DFT results

single Fe atom adsorbed at an A-type, square-microfaceted step of Co(0001) / RPBE / adatom energy at the step bottom relative to the terrace: -0.567 eV
clean GaAs(110) slab, F atom (in FN; bonded to N) of reacted NF3 (split into FN (on As and Ga) and 2 × F (on Ga)), θ = 0.74 nm⁻² / r2SCAN ΔSCF on r2SCAN+rVV10 geometries (remark: not checked against measurements; other products may be lower) / F 1s BE shift, initial-state part (reference: F bonded to N in gas-phase NF₃): -1.15 eV
the gas-phase protolysis RhCp(CO)2 + CH3CH2OH → Rh(CH3CH2O)(CO)2 + CpH / PW6B95-D3(BJ)//ωB97X-D3(BJ) (remark: the same calculation in ωB97M-V missed its lab check on activation energies; the saddle lies below the separated products) / activation enthalpy at 298 K relative to the separated reactants on the singlet surface: 108.3 kJ mol⁻¹
a-GaZnO (Ga:Zn = 1:1), O atom (bonded to 1 Ga and 2 Zn; 3.90 Å from the defect) at interstitial H (charge -1; as H on metal; nearest metals Ga at 1.6 Å, Zn at 2.1 Å, Ga at 2.9 Å, Zn at 3.0 Å and Zn at 3.3 Å) / HSE06 on r2SCAN geometries (remark: such values missed their lab check; a learned potential made the glass; usually not the lowest form at this charge) / ¹⁷O quadrupolar coupling constant C_Q: -4.28 MHz
In-Ga-Zn oxide (amorphous, 1:3:2 metal atomic ratio), O atom (bonded to 2 Ga and 1 Zn; 3.83 Å from the defect) at an O vacancy with one H 3.9 Å away (charge -1; as H on metal; the missing O was bonded to 1 Ga and 3 Zn; the metals nearest to the vacant site are Ga at 1.6 Å, Zn at 1.6 Å, Ga at 2.0 Å, Ga at 3.2 Å and Ga at 3.3 Å) / r²SCAN (remark: not checked against measurements; a learned potential made the glass; it may ionize in a larger cell; metals trap two of the electrons, and in HSE06 such forms are almost never as stable as charge +1; without the cell's charged background, about 0.2 eV higher per unit of positive charge; with the core hole its sign may differ) / initial-state contribution to the O 1s binding energy shift from the average over O atoms in the defect-free film: -0.32 eV / O 1s binding energy shift in the initial-state approximation, relative to the same atom without the defect: -0.11 eV
C (Fd-3m), S on C's site, charge -1, spin 1/2, about C2v symmetry, nucleus: C with 4 C at 1.53 to 1.58 Å, 2.67 Å from the atom with the most spin, mean of 2 alike / PBEsol on HSE06 geometries (remark: probably depends on the cell's size) / ¹³C Fermi contact term a: 71.5 MHz / ¹³C anisotropic hyperfine parameter b (A∥ = a + 2b): 0.52 MHz / net spin within the atom's Voronoi cell: 0.015 electrons
SiH3CH3 adsorbed on Si-terminated IrSi(011) (axes b < a < c) precovered with 5.1 F per nm², 1.57 nm² cell / rev-vdW-DF2 (remark: it may split as it lands) / total net Bader charge summed over the adsorbate atoms: 0.22 e / adsorption-induced work function change: -0.59 eV / highest adsorbate normal-mode frequency (harmonic approximation): 3054 cm-1
polar orthorhombic Hf₀.₅Zr₀.₅O₂ (No. 29) with 1.56% of the anions replaced by C and 1.56% of the O sites vacant to balance charge, zero stress, one Hf₁₆Zr₁₆CO₆₂ special quasirandom structure (SQS) / r2SCAN+rVV10 / mean Hf charge state from Bader partitioning, positive for electron loss: 2.72 e / mean Zr charge state from Bader partitioning, positive for electron loss: 2.66 e / mean O charge state from Bader partitioning, positive for electron loss: -1.36 e / mean C charge state from Bader partitioning, positive for electron loss: -1.98 e
fluorinated monoclinic HfO₂(1̄11) surface (18.3 F/nm²), S atom (bonded to H and C, and to Hf of the surface) of intact adsorbed MeSH, θ = 0.76 nm⁻² / HSE06 ΔSCF on r2SCAN+rVV10 geometries (remark: not checked against measurements; the surface is metastable, as it has a lower form; a bond of the surface opens) / core-level S 2p3/2 binding-energy shift (relative to S bonded to H and C in gaseous MeSH): 0.62 eV
TS of the oxidative addition RhCl(CO)(g) + Cl₂(g) → RhCl₃(CO)(g), via the spin-singlet route / ωB97X-D3(BJ) (remark: spin-contaminated) / abs(ν_imag): 23 cm-1 / overall charge on the first reactant's atoms by Hirshfeld (stockholder) partitioning: 0.30 e / absolute net spin density on the first-reactant fragment: 0.88
β-Si3N4(0001) with 6.0 NH2 and 6.0 NH per nm², band of the Si-N stretch of NH2 bonded to Hf and Si (mixed with the motion of the slab's own bonds; 5 modes per cell) at the reacting site before the step N-HfCl3* + N2H4 → N-HfCl2(NHNH2)* + HCl (earlier: HfCl4 binds at N-H and loses Cl as HCl), 1.5 nm² cell / GGA-PBEsol (remark: such values missed their lab check in r2SCAN+rVV10) / intensity-weighted harmonic frequency ΣI_iω_i/ΣI_i: 783 cm-1
a-HfO₂ on a-In₂O₃, O atom (bonded to 4 In at 2.08 to 2.21 Å; 2.0 Å from the defect's centre; 3.8 Å into the amorphous In2O3 from the interface) at an O vacancy (charge +2; 2.6 Å into the amorphous In2O3 from the interface) in a stack / HSE06 ΔSCF (remark: atoms' shifts narrowly missed their lab check; one small model of the interface; includes a wider rearrangement of the stack) / O 1s chemical shift from the average binding energy in the bulk-like region of the amorphous In₂O₃ in the absence of the defect: 0.46 eV